Calculated properties

Task: estimate the r2SCAN+rVV10 result for a hydroxylated tetragonal SrTiO3(001) surface with SrO termination in reconstructed form, carrying OH that bridge two Sr and lattice OH, after 1.7 HF per nm² have adsorbed (1.21 nm² surface cell).
Answer: mean Bader charge before the modification (surface O bonded to 1 H of the added atoms) -1.31 e, mean Bader charge after the modification (surface O bonded to 1 H of the added atoms) -1.33 e, mean length of the intact back bonds to Sr, Ti before the modification (surface O bonded to 1 H of the added atoms) 2.405 Å and mean length of the intact back bonds to Sr, Ti after the modification (surface O bonded to 1 H of the added atoms) 2.563 Å

Task: estimate the r2SCAN+rVV10 result for initially bare 4H-SiC(11-20), after adsorbing 14.9 H per nm² (1.07 nm² cell).
Answer: mean Bader charge before the modification (surface C bonded to 1 H of the added atoms) -2.76 e, mean Bader charge after the modification (surface C bonded to 1 H of the added atoms) -2.21 e, mean length of the intact back bonds to Si before the modification (surface C bonded to 1 H of the added atoms) 1.793 Å and mean length of the intact back bonds to Si after the modification (surface C bonded to 1 H of the added atoms) 1.870 Å

Q: What does r2SCAN+rVV10 give for β-Si3N4(10-10) with 4.5 NH2 and 4.5 NH per nm², after adsorbing 0.8 HF per nm² (1.32 nm² surface cell)?
A: The mean Bader charge before the modification (surface Si bonded to 1 F of the added atoms) is 3.21 e, the mean Bader charge after the modification (surface Si bonded to 1 F of the added atoms) is 3.25 e, the mean length of the intact back bonds to N before the modification (surface Si bonded to 1 F of the added atoms) is 1.733 Å and the mean length of the intact back bonds to N after the modification (surface Si bonded to 1 F of the added atoms) is 1.707 Å.

Q: What does r2SCAN+rVV10 give for Br-adsorbed Si(111) (θ = 2.6 Br/nm², clean starting surface: 2×2 with adatoms and rest atoms) (1.53 nm² surface cell)?
A: The mean Bader charge before the modification (surface Si bonded to 1 Br of the added atoms) is 0.29 e, the mean Bader charge after the modification (surface Si bonded to 1 Br of the added atoms) is 0.57 e, the mean length of the intact back bonds to Si before the modification (surface Si bonded to 1 Br of the added atoms) is 2.384 Å and the mean length of the intact back bonds to Si after the modification (surface Si bonded to 1 Br of the added atoms) is 2.387 Å.

Task: estimate the r2SCAN+rVV10 result for rutile SnO2(110), initially bare, after 9.3 H per nm² were adsorbed (1.29 nm² surface cell) (remark: a rebuilt layer, which a real surface needn't reach; sensitive to the slab's thickness).
Answer: mean Bader charge before the modification (lifted surface O bonded to 1 H of the added atoms) -1.27 e and mean Bader charge after the modification (lifted surface O bonded to 1 H of the added atoms) -1.31 e

Q: What does r2SCAN+rVV10 give for bare Pd(111) following fluorine adsorption, 15.3 × 10¹⁴ cm⁻² F added (0.79 nm² surface cell) (remark: a rebuilt layer, which a real surface needn't reach; its electronic state is in doubt; r2SCAN+rVV10's magnetism here may be an artefact)?
A: The mean Bader charge before the modification (surface Pd bonded to 1 F of the added atoms) is -0.01 e, the mean Bader charge after the modification (surface Pd bonded to 1 F of the added atoms) is 0.23 e, the mean length of the intact back bonds to Pd before the modification (surface Pd bonded to 1 F of the added atoms) is 2.752 Å and the mean length of the intact back bonds to Pd after the modification (surface Pd bonded to 1 F of the added atoms) is 2.760 Å.

Task: estimate the r2SCAN+rVV10 result for bare Au(100) following hydrogen adsorption, 23.8 × 10¹⁴ cm⁻² H added (1.34 nm² surface cell) (remark: a rebuilt layer, which a real surface needn't reach).
Answer: mean Bader charge before the modification (lifted surface Au bonded to 4 H of the added atoms) -0.05 e, mean Bader charge after the modification (lifted surface Au bonded to 4 H of the added atoms) 0.19 e, mean length of the intact back bonds to Au before the modification (lifted surface Au bonded to 4 H of the added atoms) 2.900 Å and mean length of the intact back bonds to Au after the modification (lifted surface Au bonded to 4 H of the added atoms) 2.934 Å